polar orthorhombic (Pca21) ZrO2 with Ti on 6.25% of the cation sites ((111) film at +3% biaxial strain, one quasi-random Zr30Ti2O64 cell, lowest unconstrained path found for polarization reversal in 32 formula units) was studied in r²SCAN+rVV10 (remark: not checked against measurements; the polar phase is strongly distorted), where its transition-state energy for polarization switching, relative to the initial polar state equals 1.3 meV per formula unit.
Ca-doped polar orthorhombic HfO2 (Pca2₁) with Ca on 3.12% of cation sites and charge-compensating vacancies on 1.56% of O sites ((001) thin film, -2% epitaxial strain, one Hf31CaO63 SQS supercell, lowest unconstrained path found for ferroelectric switching of 32 f.u.) was studied in DFT (LDA) (remark: not checked against measurements), where its transition-state energy for polarization switching, relative to the initial polar state equals 30.5 meV per formula unit.
B-doped wurtzite Ga0.75Sc0.25N with B on 16.7% of cation sites (zero stress, single Ga28Sc12B8N48 SQS, lowest-energy unconstrained switching path found, 48 f.u. reversed) was studied in HSE06 on r²SCAN+rVV10 geometries (remark: not checked against measurements), where its transition-state energy for polarization switching, relative to the initial polar state equals 27.9 meV per formula unit.
Within HSE06 on r²SCAN+rVV10 geometries, Al-doped polar orthorhombic HfO2 (Pca2₁) with Al on 6.25% of cation sites and charge-compensating vacancies on 1.56% of O sites (ε = -2% (biaxial), (111) film, Hf30Al2O63 SQS supercell, uniform P reversal, oxygen moving across the cation planes via a Pbcm structure) (remark: not checked against measurements; the polar phase is strongly distorted) is found to have a transition-state energy for polarization switching, relative to the initial polar state of 171.0 meV per formula unit.
polar orthorhombic (Pca21) HfO2 with Sn on 18.8% of the cation sites (stress-free, one quasi-random Hf26Sn6O64 cell, uniform polarization reversal with oxygen crossing the cation planes, through Pbcm) was studied in DFT (PBEsol) (remark: not checked against measurements), where its transition-state energy for polarization switching, relative to the initial polar state equals 164.2 meV per formula unit, its energy of the switched state relative to the initial state, with the dopant sites unchanged equals 1.2 meV per formula unit and its P_s along c (ΔP/2) equals 73.2 μC/cm2.
Ce-doped polar orthorhombic Hf0.5Zr0.5O2 (Pca2₁) with Ce on 6.25% of cation sites (biaxially strained (+2%) (001) film, single Hf15Zr15Ce2O64 SQS, coherent polarization reversal by exchange of the polar and nonpolar spacer layers) was studied in HSE06 on r²SCAN+rVV10 geometries (remark: not checked against measurements; the path passes a structure below both polar states; may be too low, as this method's own top may lie elsewhere), where its transition-state energy for polarization switching, relative to the initial polar state equals 6.8 meV per formula unit.
Within r²SCAN+rVV10, Gd-doped wurtzite AlN with Gd on 33.3% of cation sites ((0001) film with ε_xx = ε_yy = 0% in the film plane, one Al32Gd16N48 SQS supercell, all dipoles reversed together via the layered hexagonal structure) (remark: not checked against measurements) is found to have a transition-state energy for polarization switching, relative to the initial polar state of 374.4 meV per formula unit and an energy of the switched state relative to the initial state, with the dopant sites unchanged of 2.4 meV per formula unit.
In-doped wurtzite Ga0.75Sc0.25N with In on 16.7% of cation sites (zero stress, single Ga28Sc12In8N48 SQS, lowest-energy unconstrained switching path found, 48 f.u. reversed) was studied in HSE06 on r²SCAN+rVV10 geometries (remark: not checked against measurements), where its transition-state energy for polarization switching, relative to the initial polar state equals 84.7 meV per formula unit.
Cr-doped wurtzite AlN with Cr on 33.3% of cation sites (stress-free, one Al32Cr16N48 SQS, homogeneous ferroelectric reversal along the path through the layered-hexagonal nonpolar reference) was studied in HSE06 on r²SCAN+rVV10 geometries (remark: not checked against measurements; a structure has almost no gap, so the k-mesh may be too coarse; an electronic state is unsure), where its transition-state energy for polarization switching, relative to the initial polar state equals 24.8 meV per formula unit.
ZrO2 in the polar orthorhombic Pca2_1 structure doped with Sn at 3.12% of cation sites and containing uncompensated O vacancies at 1.56% of O sites (zero pressure, single Zr31SnO63 SQS realization, uniform (no nucleation or domain walls) switching through the tetragonal phase) was studied in DFT (r2SCAN) (remark: not checked against measurements), where its transition-state energy for polarization switching, relative to the initial polar state equals 38.1 meV per formula unit, its energy of the switched state relative to the initial state, with the dopant sites unchanged equals 27.1 meV per formula unit and its P_s along c (ΔP/2) equals 46.2 μC/cm2.
Within HSE06 on r²SCAN+rVV10 geometries, wurtzite AlN with Sc on 33.3% of the cation sites ((0001) film at +1% biaxial strain, one quasi-random Al32Sc16N48 cell, lowest unconstrained path found for polarization reversal in 48 formula units) (remark: not checked against measurements) is found to have a transition-state energy for polarization switching, relative to the initial polar state of 52.5 meV per formula unit.
wurtzite AlN with 8.33% Zn and 4.17% V on the cation sublattice (zero stress, single Al42Zn4V2N48 SQS, lowest-energy unconstrained switching path found, 48 f.u. reversed) was studied in DFT (LDA) (remark: not checked against measurements), where its transition-state energy for polarization switching, relative to the initial polar state equals 88.7 meV per formula unit.